PBEsol predicts that Si4GeSn3 [Cm] has a density of states within about 0.2 eV of the Fermi energy of 0.038 states/eV per atom, a polycrystalline shear modulus in the Voigt-Reuss-Hill approximation of 38.71 GPa, an E_VRH of 96.81 GPa, a Hill-averaged Poisson ratio of 0.250, a Vickers hardness predicted by an empirical model of 5.846 GPa and a polycrystalline longitudinal elastic wave velocity vl of 5.120 km s⁻¹.
r2SCAN-L gives TaVMoRu [P4mm] a density of states within about 0.2 eV of the Fermi energy of 0.421 states/eV per atom and a mean Fermi speed of 3.657 10⁵ m/s.